Sr-Ca-Mg-Ag compound Sr4Ca4MgAg3 (P1) | PBEsol (remark: doubtful: the cell and its end members may not have kept one structure) | ΔE_mix vs. C2/m SrCaAg and C2/m SrCaMg 8.670 meV/atom